Simulation summary

NiAlP (space group #216), (1 1 0) facet, 3.8 Å film by DFT (r2SCAN) → γ_surf 1.27 J/m2
CuInSiTe4 (space group I-4), Se substituting for Te, 1 in 20 by hybrid DFT (HSE06) → calculated largest gap near E_F 1.873 eV, calculated highest occupied to lowest unoccupied eigenvalue gap 1.873 eV
MnIr3 (space group #139) by DFT (r2SCAN) → a-axis length 3.816 Å, c-axis lattice parameter 7.664 Å
Mg2LaZnP3 (space group #194), As-for-P substitution (As_P) (3-fold site), 1 in 18 by HISS → calculated largest gap near E_F 1.341 eV, calculated highest occupied to lowest unoccupied eigenvalue gap 1.341 eV
ordered Sb2S1.5Se1.5 (space group #11), neutral Sb vacancy (V_Sb) (next to 3 S and 3 Se), 40-atom cell, from the pure elements by r²SCAN+D3(BJ) → formation enthalpy 2.84 eV
KNbO3 (space group #6), La-for-Nb substitution (La_Nb), 1 in 6 by DFT (r2SCAN) → a-axis length 4.294 Å, unit-cell edge length b 4.025 Å, c-axis lattice parameter 4.166 Å, mean dopant-site bond length (CN = 6) 2.354 Å, ΔV_atom/V_atom 10.66 %
CaAgCuSi2 (space group #119) by DFT (LDA) → near-Fermi-level density of states (DOS, window half-width ≈ 0.2 eV) 0.288 states/eV per atom
ordered As2Te0.5S2.5 (space group #8) by r²SCAN+D3(BJ) (remark: doubtful) → CBM effective mass 0.31 m_0
RuPtNi2 (space group P4/mmm) by DFT (PBEsol) (remark: without LO-TO splitting) → ω_max(Γ) 272 cm⁻¹
La2Rh3NiAs4 (space group #115), Ge-for-As substitution (Ge_As) (site 3 of 3), 25% Ge by DFT (PBEsol) → near-Fermi-level density of states (DOS, window half-width ≈ 0.4 eV) 0.635 states/eV per atom
VGa3 (space group #139) by HISS → near-Fermi-level density of states (DOS, window half-width ≈ 0.4 eV) 0.139 states/eV per atom
TlZnCl3 (space group #12), neutral Cl vacancy (V_Cl) (1-fold site), 30-atom cell by DFT (r2SCAN) → net magnetic moment of the simulation cell (spin only) 1 μ_B, largest on-site spin moment 0.233 μ_B